Computed values

* fergusonite LaNbO4 [C2/c, no. 15]: r2SCAN maximum polar LO phonon wavenumber 827 cm-1
* F15InZr3 [R-3c, no. 167]: r2SCAN maximum polar LO phonon wavenumber 632 cm-1
* As5Co5Nb4 [I-4, no. 82]: r2SCAN maximum polar LO phonon wavenumber 345 cm-1
* CoLi2O8W2 [P-1, no. 2]: r2SCAN+U and HSE06 maximum polar LO phonon wavenumber 964 cm-1
* Mg2O4Si [P-3m1, no. 164]: r2SCAN maximum polar LO phonon wavenumber 1085 cm-1
* M-DyO4Ta: r2SCAN maximum polar LO phonon wavenumber 834 cm-1
* O6Sr2VW [C2/m, no. 12]: r2SCAN+U and HSE06 maximum polar LO phonon wavenumber 775 cm-1
* BeCd3O4 [Pmn2_1, no. 31]: r2SCAN maximum polar LO phonon wavenumber 763 cm-1
* MnS4Zn3 [P3m1, no. 156]: r2SCAN and HSE06 maximum polar LO phonon wavenumber 349 cm-1
* alpha-Si3N4 [P31c]: r2SCAN maximum polar LO phonon wavenumber 1126 cm-1
* calcium ferrite-type Al2CaO4: r2SCAN maximum polar LO phonon wavenumber 812 cm-1
* CaMg2Sb2 [P-3m1]: r2SCAN and r2SCAN+rVV10 maximum polar LO phonon wavenumber 265 cm-1
* cubic perovskite NdAlO3 [Pm-3m]: r2SCAN maximum polar LO phonon wavenumber 786 cm-1
* O9P2V2 [Pbcn, no. 60]: r2SCAN+U and HSE06 maximum polar LO phonon wavenumber 1313 cm-1
* BaGe4N7Y [P6_3mc, no. 186]: r2SCAN maximum polar LO phonon wavenumber 861 cm-1
* ZnIn2SnO6 [R3]: r2SCAN maximum polar LO phonon wavenumber 651 cm-1
* Al6Ca5O14 [Cmc2_1, no. 36]: r2SCAN maximum polar LO phonon wavenumber 945 cm-1
* rock-salt BaSe: r2SCAN and r2SCAN+rVV10 maximum polar LO phonon wavenumber 175 cm-1; vs observed: zone-centre LO phonon = 156 cm⁻¹
* MoO3 [R3c, no. 161]: r2SCAN maximum polar LO phonon wavenumber 966 cm-1
* Ag2GeMgSe4 [I-4, no. 82]: r2SCAN and r2SCAN+rVV10 maximum polar LO phonon wavenumber 306 cm-1
* MgCd3S4 [P-43m]: r2SCAN and r2SCAN+rVV10 maximum polar LO phonon wavenumber 369 cm-1
* Ga2GeS [I-42d, no. 122]: r2SCAN maximum polar LO phonon wavenumber 313 cm-1
* TiTa(PO4)3 [R3c]: r2SCAN maximum polar LO phonon wavenumber 1270 cm-1
* BaLa2S4 [Pnma]: r2SCAN and r2SCAN+rVV10 maximum polar LO phonon wavenumber 311 cm-1